DFT results

Sr-Ni-Cu compound SrNiCu2 [R3m], (11-20) facet, 4.1 Å film / MS1 / density of states within about 0.2 eV of the Fermi energy: 0.560 states/eV per atom
Ti5In [P-62m] / BEEF-vdW / density of states within about 0.2 eV of the Fermi energy: 0.961 states/eV per atom
Hf4S (hafnium sulfide) [P2/c] / r2SCAN+rVV10 / density of states within about 0.2 eV of the Fermi energy: 0.516 states/eV per atom
NdAgSn [P63mc] / PBEsol / density of states within about 0.2 eV of the Fermi energy: 2.516 states/eV per atom / spin polarization around the Fermi energy: 85.46 % / max. atomic spin moment m_s: 3.071 μ_B
Sr-Au-Zn compound SrAu2Zn2 [I4/mmm], (100) facet, 8.4 Å film / PBEsol (remark: doubtful) / density of states within about 0.2 eV of the Fermi energy: 0.453 states/eV per atom
YAgAl [P-62m], (10-10) surface, 12.4 Å film / PBEsol / density of states within about 0.2 eV of the Fermi energy: 0.729 states/eV per atom
ZrGe [Cmcm], (010) surface, 20.1 Å film / HSEsol+SOC / density of states within about 0.2 eV of the Fermi energy: 0.417 states/eV per atom
Ti-Ir compound Ti4Ir3, thin film exposing the (10-10) face, about 13 Å thick / r2SCAN (remark: doubtful: the average over energy may be far from the value at the Fermi level itself, and can even change the other way) / density of states within about 0.2 eV of the Fermi energy: 0.711 states/eV per atom
Mn2ZnC [R-3m], (11-20) surface, 7.0 Å film / HISS / density of states within about 0.2 eV of the Fermi energy: 0.262 states/eV per atom / spin polarization around the Fermi energy: 2.25 % / max. atomic spin moment m_s: 3.473 μ_B
TaMoS3Se [Cm], isolated sheet, 3 layers / r2SCAN / density of states within about 0.2 eV of the Fermi energy: 0.476 states/eV per atom
CaZn3Ge2 (calcium zinc germanide) [C2/m], (001) facet, 13.5 Å film / r2SCAN+SOC / density of states within about 0.2 eV of the Fermi energy: 0.249 states/eV per atom
WPt4Cu3 [I4/mmm], (100) surface, 5.8 Å film / HSE06 / density of states within about 0.2 eV of the Fermi energy: 0.427 states/eV per atom
Ca-Ag-Ga compound CaAgGa4 [C2/m], (001) facet, 15.5 Å film / r2SCAN / density of states within about 0.2 eV of the Fermi energy: 0.394 states/eV per atom
Ni7Si3 (nickel silicide) [C2/m], (100) facet, 17.9 Å film / BEEF-vdW / density of states within about 0.2 eV of the Fermi energy: 0.507 states/eV per atom
(001)-oriented MnSbTe surface [P2_1/c], 5.9 Å film / PBEsol+SOC / density of states within about 0.2 eV of the Fermi energy: 0.536 states/eV per atom / max. atomic spin moment m_s: 2.901 μ_B / maximum on-site orbital magnetic moment (absolute value): 0.050 μ_B
ScAuIn [P-6m2], (11-20) surface, 9.3 Å film / r2SCAN+SOC / density of states within about 0.2 eV of the Fermi energy: 0.851 states/eV per atom
(11-20)-oriented Ge9C surface [R3m], 5.8 Å film / r2SCAN / density of states within about 0.2 eV of the Fermi energy: 0.233 states/eV per atom
Sc-Rh-In compound Sc5RhIn4 [P4/mmm] / HSE06 (remark: doubtful) / density of states within about 0.2 eV of the Fermi energy: 0.362 states/eV per atom / spin polarization around the Fermi energy: 10.71 %
Ti-Ag-Al compound TiAgAl2 [P4mm], (110) facet, 4.2 Å film / LDA / density of states within about 0.2 eV of the Fermi energy: 1.091 states/eV per atom
Sr2CuOsO6 [I4/m] / PBEsol / density of states within about 0.2 eV of the Fermi energy: 0.514 states/eV per atom / spin polarization around the Fermi energy: 87.55 % / max. atomic spin moment m_s: 0.691 μ_B
Sr-Mg compound Sr5Mg [P-62m], (10-10) facet, 6.1 Å film / BLYP (remark: doubtful) / density of states within about 0.2 eV of the Fermi energy: 0.610 states/eV per atom
BaAu3Si (barium gold silicide) [R3m], (11-20) facet, 6.8 Å film / HSE06 (remark: doubtful: the cells may differ in a second way, such as a distortion that only some of them made, so their differences needn't come from the stated change) / density of states within about 0.2 eV of the Fermi energy: 0.581 states/eV per atom
Mo-Pt-Cu compound MoPt5Cu4 [P4/mmm] / r2SCAN+D3(BJ)+SOC / density of states within about 0.2 eV of the Fermi energy: 0.701 states/eV per atom
Hf2Se3Te [Pm] / PBEsol / density of states within about 0.2 eV of the Fermi energy: 0.114 states/eV per atom
(100)-oriented Sc4CS3 surface [I4/mmm], 12.6 Å film / HSE06 / density of states within about 0.2 eV of the Fermi energy: 0.350 states/eV per atom
Mg-Ir-Rh-Ga compound Mg3Ir2RhGa3 [P-62m], (10-10) facet, 6.3 Å film / r2SCAN / density of states within about 0.2 eV of the Fermi energy: 0.372 states/eV per atom
Ca-Mg-Ga-Al compound CaMgGa2Al [I-4m2], (100) facet, 6.4 Å film / MS0 / density of states within about 0.2 eV of the Fermi energy: 0.611 states/eV per atom
Au-Sn compound Au2Sn3 [R-3c], (10-11) facet, 8.8 Å film / HSE06 / density of states within about 0.2 eV of the Fermi energy: 0.347 states/eV per atom
Au2ZnGa2 [P-3m1], (0001) surface, 15.8 Å film / r2SCAN / density of states within about 0.2 eV of the Fermi energy: 0.304 states/eV per atom
Ba-Ni compound BaNi3 [R-3m] / r2SCAN / density of states within about 0.2 eV of the Fermi energy: 0.867 states/eV per atom / mean Fermi velocity ⟨v_F⟩: 3.000 10⁵ m/s
BaCu2GaS4 (barium copper gallium sulfide) [I-42m] / HSE12 / density of states within about 0.2 eV of the Fermi energy: 0.365 states/eV per atom
CaNi2O5 [Pmmn], (100) surface, 8.9 Å film / PBEsol (remark: doubtful: the cells may be in different spin or electronic states, so their differences needn't come from the stated change) / density of states within about 0.2 eV of the Fermi energy: 0.435 states/eV per atom / spin polarization around the Fermi energy: -17.46 % / max. atomic spin moment m_s: 0.567 μ_B